Simulation summary

According to r2SCAN, AlGa3P4 (P-43m) (remark: doubtful: it includes the strain energy of another functional's geometry) has an energy of mixing from GaP and AlP in the F-43m structure of 1.882 meV/atom.